We ran r²SCAN ΔSCF on an In atom (with a share of the trapped electrons; neighbours O at 2.28, 2.29, 2.34 and 2.42 Å; H at 2.30 Å; nearest metal Zn at 2.81 Å; 1.68 Å from the defect) at an O vacancy with one H 2.1 Å away (charge -1; as H on metal; the missing O was bonded to 3 In and 1 Zn; the metals nearest to the vacant site are Zn at 1.7 Å, In at 1.7 Å, In at 2.1 Å, In at 2.6 Å and Zn at 3.6 Å) in amorphous In-Ga-Zn-O (In:Ga:Zn = 2:1:2) (remark: not checked against measurements; a learned potential made the glass; it may ionize in a larger cell; metals trap two of the electrons, and in HSE06 such forms are almost never as stable as charge +1; without the cell's charged background, about 0.2 eV higher per unit of positive charge) and found that its In 3d core-level binding energy shift relative to the In average in the defect-free film is -0.17 eV.
We ran r²SCAN ΔSCF on an In atom (with a share of the trapped electrons; neighbours O at 2.14, 2.15, 2.15 and 2.21 Å; nearest metal In at 2.73 Å; 2.3 Å from the defect) at an O vacancy holding one H (charge -1; as H on metal; the missing O was bonded to 3 In; nearest metals In at 1.7 Å, In at 2.3 Å, In at 2.5 Å, In at 3.0 Å and In at 3.0 Å) in amorphous indium zinc oxide with an atomic In:Zn ratio of 2:1 (remark: not checked against measurements; a learned potential made the glass; the structure isn't a minimum in HSE06; it may ionize in a larger cell; metals trap two of the electrons, and in HSE06 such forms are almost never as stable as charge +1; without the cell's charged background, about 0.2 eV higher per unit of positive charge) and found that its In 3d core-level binding energy shift relative to the In average in the defect-free film is -0.26 eV.
When an In atom (with a share of the trapped electrons; neighbours O at 2.10, 2.17, 2.24 and 2.29 Å; nearest metal In at 2.92 Å; 1.67 Å from the defect) at an O vacancy with one H 4.1 Å away (charge -1; as H on metal; the missing O was bonded to 3 In and 1 Ga; the metals nearest to the vacant site are In at 1.6 Å, In at 1.7 Å, In at 2.5 Å, In at 3.3 Å and In at 3.4 Å) in amorphous In-Ga-Zn oxide (In:Ga:Zn = 4:1:1) is calculated with HSE06 ΔSCF on r²SCAN geometries (remark: not checked against measurements; a learned potential made the glass; it may ionize in a larger cell; metals trap two of the electrons, and in HSE06 such forms are almost never as stable as charge +1; without the cell's charged background, about 0.2 eV higher per unit of positive charge), the In 3d core-level binding energy shift relative to the In average in the defect-free film is -0.63 eV.
When an In atom (with a share of the trapped electrons; neighbours O at 2.15, 2.23 and 2.44 Å; H at 1.99 Å; nearest metal In at 2.95 Å; 1.55 Å from the defect) at an O vacancy with one H 2.6 Å away (charge -1; as H on metal; the missing O was bonded to 3 In; the metals nearest to the vacant site are In at 1.6 Å, In at 2.2 Å, In at 2.5 Å, In at 2.8 Å and Ga at 3.0 Å) in amorphous indium gallium oxide with an atomic In:Ga ratio of 3:1 is calculated with r²SCAN ΔSCF (remark: not checked against measurements; a learned potential made the glass; it may ionize in a larger cell; metals trap two of the electrons, and in HSE06 such forms are almost never as stable as charge +1; without the cell's charged background, about 0.2 eV higher per unit of positive charge), the In 3d core-level binding energy shift relative to the In average in the defect-free film is -0.15 eV.